According to RPBE//rev-vdW-DF2, the elementary step cyclo[C(CHCH₃)CHCHCHCH]* + O* -> cyclo[C(CHCH₂)CHCHCHCH]* + OH* on the Ru(101̄1) surface has an activation energy relative to the separately adsorbed reactants of 1.37 eV.
According to optB88-vdW//rev-vdW-DF2, the step NH₃* + O* → NH₂* + OH* on Mo(110) with a preadsorbed O coverage of 10.7 nm⁻² (in-plane cell area 1.12 nm²) (remark: the same calculation in rev-vdW-DF2 missed its lab check on clean surfaces' barriers; the layer has a lower arrangement that the search missed; the layer rearranges into a higher form than its reference, and a lower one may exist) has an activation energy relative to the separately adsorbed reactants of 1.30 eV, an activation energy of the reverse reaction from the separately adsorbed products of 1.05 eV and a coverage-induced shift of the transition-state energy from its clean-surface value, both relative to the gas phase of 0.63 eV.